Computed values

formula  case  theory  remark  thermodynamic transition level ε(0/-1) relative to the valence band maximum of amorphous SiO₂ [eV]  CTL (0/-1) depth below the a-SiO₂ CBM [eV]
C atom in an interstitial position near the boundary between nitrided SiO₂ and 4H-SiC polar faces  5.6 Å into the amorphous SiO2 from interface 1, the Si face, (0001), of 4H-SiC against nitrided SiO2, bonded to 1 O + 1 Si at charge +2, bonded to 1 O + 2 Si at charge -1  HSE06 hybrid DFT  one site in one model; one charge is only metastable; includes a wider rearrangement of the stack; this method missed its lab check  5.69  1.78